compound  system  theory  remark  result
melt-quenched amorphous InGaZnO4 (quench rate 3 K/ps)  Zn atom (bonded to 4 O; 3.95 Å from the defect) at an O vacancy (charge 0; the missing O was bonded to 1 In, 1 Ga and 1 Zn; nearest metals Ga at 1.5 Å, Zn at 1.8 Å, In at 1.8 Å, In at 3.4 Å and Zn at 3.4 Å)  LAK on r2SCAN geometries  such values missed their lab check; a learned potential made the glass  C_Q (e²qQ/h) of ⁶⁷Zn -21.4 MHz
amorphous indium-zinc oxide (1:5 In:Zn)  Zn atom (bonded to 4 O; 2.50 Å from the defect) at an O vacancy holding two H (charge +2; as one H on metal and a hydroxyl; the missing O was bonded to 1 In and 3 Zn; nearest metals Zn at 1.9 Å, Zn at 2.2 Å, In at 2.3 Å, Zn at 2.8 Å and Zn at 3.1 Å)  HSE06 on r2SCAN geometries  such values missed their lab check; a learned potential made the glass  C_Q (e²qQ/h) of ⁶⁷Zn -21.7 MHz
amorphous In-Zn oxide (In:Zn = 1:3)  Zn atom (bonded to 4 O; 3.51 Å from the defect) at an O vacancy (charge +2; the missing O was bonded to 2 In and 2 Zn; nearest metals In at 2.2 Å, Zn at 2.5 Å, Zn at 2.5 Å, In at 2.7 Å and In at 3.2 Å)  HSE06 on r2SCAN geometries  such values missed their lab check; a learned potential made the glass  C_Q (e²qQ/h) of ⁶⁷Zn 21.3 MHz
amorphous indium gallium zinc oxide with an atomic ratio of In:Ga:Zn = 2:1:3  Zn atom (bonded to 4 O; 3.08 Å from the defect) at an O vacancy (charge +2; the missing O was bonded to 1 In, 1 Ga and 2 Zn; nearest metals Zn at 1.8 Å, In at 2.1 Å, Zn at 2.5 Å, Ga at 2.7 Å and Zn at 3.1 Å)  r²SCAN  such values missed their lab check; a learned potential made the glass; includes a lasting rearrangement of the glass  C_Q (e²qQ/h) of ⁶⁷Zn 20.6 MHz; EFG tensor asymmetry 0.62
amorphous indium gallium zinc oxide with an atomic ratio of In:Ga:Zn = 2:1:2  Zn atom (bonded to 5 O; to 4 O without the defect; 3.36 Å from the defect) at an O vacancy (charge 0; the missing O was bonded to 1 In, 1 Ga and 1 Zn; nearest metals Ga at 1.5 Å, Zn at 1.6 Å, In at 2.2 Å, Zn at 3.3 Å and Zn at 3.4 Å)  LAK on r2SCAN geometries  such values missed their lab check; a learned potential made the glass  C_Q (e²qQ/h) of ⁶⁷Zn 21.4 MHz
amorphous In-Ga-Zn oxide (In:Ga:Zn = 1:1:4)  Zn atom (bonded to 3 O and 1 H; to 4 O without the defect; 1.75 Å from the defect) at an O vacancy holding one H (charge +1; as H on metal; the missing O was bonded to 1 Ga and 3 Zn; nearest metals Ga at 1.7 Å, Zn at 1.9 Å, Zn at 2.5 Å, Zn at 2.6 Å and Zn at 3.2 Å)  HSE06 on r2SCAN geometries  such values missed their lab check; a learned potential made the glass; includes a lasting rearrangement of the glass  C_Q (e²qQ/h) of ⁶⁷Zn -32.3 MHz
amorphous indium gallium zinc oxide with an atomic ratio of In:Ga:Zn = 3:1:2  Zn atom (bonded to 5 O at 1.91 to 2.31 Å), defect-free, quenched sample 1  r²SCAN  such values missed their lab check; a learned potential made the glass; the sign means little, as η is near 1  C_Q (e²qQ/h) of ⁶⁷Zn -15.2 MHz; EFG tensor asymmetry 1
amorphous indium gallium zinc oxide with an atomic ratio of In:Ga:Zn = 1:1:2  Zn atom (bonded to 4 O at 1.96 to 2.00 Å), defect-free, quenched sample 3  HSE06 on r2SCAN geometries  such values missed their lab check; a learned potential made the glass  C_Q (e²qQ/h) of ⁶⁷Zn -16.5 MHz
amorphous indium-zinc oxide (1:2 In:Zn)  Zn atom (bonded to 4 O and 1 H; to 4 O without the defect; 1.72 Å from the defect) at an O vacancy holding two H (charge 0; as two H on metals; the missing O was bonded to 2 In and 2 Zn; nearest metals Zn at 1.9 Å, In at 2.1 Å, In at 2.2 Å, Zn at 3.0 Å and Zn at 3.3 Å)  r²SCAN  such values missed their lab check; a learned potential made the glass  C_Q (e²qQ/h) of ⁶⁷Zn -16.1 MHz; EFG tensor asymmetry 0.85
amorphous gallium-zinc oxide (1:5 Ga:Zn)  Zn atom (bonded to 4 O; 3.45 Å from the defect) at an O vacancy holding two H (charge 0; as two H on metals; the missing O was bonded to 4 Zn; nearest metals Zn at 1.7 Å, Zn at 1.8 Å, Zn at 2.8 Å, Zn at 2.9 Å and Zn at 3.7 Å)  r²SCAN  such values missed their lab check; a learned potential made the glass; the sign means little, as η is near 1  C_Q (e²qQ/h) of ⁶⁷Zn -6.7 MHz; EFG tensor asymmetry 0.90
amorphous indium gallium zinc oxide with an atomic ratio of In:Ga:Zn = 2:1:1  Zn atom (bonded to 4 O; 2.69 Å from the defect) at interstitial H (charge -1; as H on metal; nearest metals Ga at 1.8 Å, In at 2.1 Å, Zn at 2.6 Å, Zn at 2.7 Å and In at 3.0 Å)  r²SCAN  such values missed their lab check; a learned potential made the glass; usually not the lowest form at this charge  C_Q (e²qQ/h) of ⁶⁷Zn -20.7 MHz; EFG tensor asymmetry 0.39
amorphous gallium-zinc oxide (1:1 Ga:Zn)  Zn atom (bonded to 4 O; 3.00 Å from the defect) at interstitial H (charge -1; as H on metal; nearest metals Zn at 1.7 Å, Zn at 1.9 Å, Zn at 2.3 Å, Zn at 2.8 Å and Zn at 3.0 Å)  HSE06 on r2SCAN geometries  such values missed their lab check; a learned potential made the glass; usually not the lowest form at this charge; includes a lasting rearrangement of the glass; the sign means little, as η is near 1  C_Q (e²qQ/h) of ⁶⁷Zn -22.3 MHz
amorphous In-Ga-Zn oxide (In:Ga:Zn = 1:3:6)  Zn atom (bonded to 4 O; 3.25 Å from the defect) at interstitial H (charge +1; as a hydroxyl; nearest metals Ga at 2.3 Å, Zn at 2.5 Å, In at 2.6 Å, In at 2.9 Å and Ga at 2.9 Å)  LAK on r2SCAN geometries  such values missed their lab check; a learned potential made the glass  C_Q (e²qQ/h) of ⁶⁷Zn 28.8 MHz
amorphous gallium-zinc oxide (1:2 Ga:Zn)  Zn atom (bonded to 4 O; 3.60 Å from the defect) at interstitial H (charge -1; as a hydroxyl; nearest metals Zn at 2.5 Å, Zn at 2.7 Å, Zn at 2.8 Å, Ga at 2.9 Å and Ga at 3.0 Å)  HSE06 on r2SCAN geometries  such values missed their lab check; a learned potential made the glass; it may ionize in a larger cell; metals trap two of the electrons, and in HSE06 such forms are almost never as stable as charge +1  C_Q (e²qQ/h) of ⁶⁷Zn 23.9 MHz
amorphous indium gallium zinc oxide with an atomic ratio of In:Ga:Zn = 1:2:1  Zn atom (bonded to 4 O at 1.92 to 2.06 Å), defect-free, quenched sample 1  LAK on r2SCAN geometries  such values missed their lab check; a learned potential made the glass; the sign means little, as η is near 1  C_Q (e²qQ/h) of ⁶⁷Zn 19.5 MHz
amorphous In-Ga-Zn oxide (In:Ga:Zn = 4:2:3)  Zn atom (bonded to 4 O at 1.93 to 2.00 Å), defect-free, quenched sample 2  LAK on r2SCAN geometries  such values missed their lab check; a learned potential made the glass  C_Q (e²qQ/h) of ⁶⁷Zn 16.4 MHz